Calculations on Bi5SbSe6 (P3m1) (+4.5% shear strain between [1-100] and [0001]) with r2SCAN+D4 yield a calculated E_g of 0.00 eV. With LAK, we obtain for LaLuAl2O6 (R3, No. 146) (+1% biaxial strain parallel to (0001)) a calculated E_g of 5.85 eV.